Calculated properties

β-Si₃N₄(0001) functionalized with 6.0 NH₂ and 6.0 NH per square nanometer, reaction N-H* + SiH2(NHtBu)2 → N-SiH(NHtBu)2* + H2 (first ligand exchange), lateral cell size 1.50 nm² by r2SCAN+rVV10 -> highest occupied orbital energy E_HOMO of the reacted slab (vacuum level at zero, any gaseous product desorbed) -4.45 eV, lowest unoccupied orbital energy of the slab on the vacuum scale after the step, once any gaseous product has left -0.71 eV, outward dipole moment change Δμ per cell after the reaction step, relative to the surface before it, excluding any gas-phase product -0.17 e Å
amorphous SiO2 with 4.1 OH per nm², full inhibitor layer of benzaldehyde (bound by benzaldehyde + H* → C7H7O*), 1.45 nm² cell, 3.4 molecules per nm² by r2SCAN+rVV10 (remark: one patch of a glass that a learned potential made; the slab has a lower form; this layer may not form) -> energy of the highest occupied electronic state of the slab with respect to the vacuum level -5.74 eV, slab CBM position on the absolute (vacuum) energy scale -1.31 eV